DFT results

We ran DFT-r2SCAN on a Zn atom (bonded to 4 O at 1.95 to 2.04 Å) in amorphous 2:1:3 indium-gallium-zinc oxide (defect-free, quenched sample 4) (remark: such values missed their lab check; a learned potential made the glass) and found that its ⁶⁷Zn quadrupolar coupling constant C_Q is -13.1 MHz and its asymmetry ηQ of the quadrupole coupling tensor is 0.58.

We ran r²SCAN+rVV10 on an isolated slab with 6 metal-atom layers built from bulk P21/c Hf0.5Zr0.5O2 in the (001) orientation (Hf and Zr in alternate planes, 2×1 cell, bare, doped with 1 Zn for Hf and 1 O vacancy per 53 Å² cell, dopants in the outermost cation layer at the face with the lower vacuum level before doping) (remark: this method missed its lab check) and found that its E_seg relative to the middle of the film (negative means favorable) is -1.776 eV per Zn.

We ran DFT-PBEsol on Hf0.5Zr0.5O2 in the polar orthorhombic Pca2_1 phase (clamped to the polar phase's (101) plane at -3% biaxial strain, in its own lowest orientation, one quasi-random Hf16Zr16O64 cell) (remark: not checked against measurements) and found that its relative energy with respect to the ferroelectric Pca2_1 film is 0.0 meV per formula unit.

When the exchange reaction VCl4(g) + SiH2Cl2(g) → VHCl3(g) + SiHCl3(g) is calculated with PW6B95-D3(BJ)//ωB97X-D3(BJ) (remark: not checked against measurements), the enthalpy barrier at 298 K with respect to the free reactants on the doublet potential energy surface is 88.2 kJ/mol.

When Fe diffusion via vacancies in tetragonal Al3Ru2 [I4/mmm] (on Ru's site, paired with a vacancy of Ru) is calculated with RPBE on r²SCAN geometries (remark: not checked against measurements), the impurity–vacancy binding energy (positive if attractive) is 0.18 eV.

We ran PBE0-D3(BJ)//ωB97X-D3(BJ) on the gas-phase ion-pair formation e⁻ + HfBr(NMe2)2 → HfBr(NMe2)⁻ + NMe2⁺ (rearranged) + e⁻ (remark: not checked against measurements) and found that its thermodynamic threshold energy at 0 K is 9.14 eV.

We ran ωB97X-D3(BJ) on the gas-phase protolysis ZrCl4 + HBr → ZrBrCl3 + HCl and found that its activation entropy ΔS‡ at 298 K and 1 bar for the singlet pathway from isolated reactants is -132.7 J/(mol K) and its ZPE contribution to ΔH‡ relative to the separated reactants on the singlet surface is -2.5 kJ/mol.

We ran rev-vdW-DF2 on bond scission in HCOOH* to give HCO* and OH* on Ru(0001) with a pre-existing PF3 adlayer of density 2.9 nm⁻² (1.02 nm² cell) (remark: not checked against measurements) and found that its ΔE_rxn (species adsorbed separately) is -0.40 eV.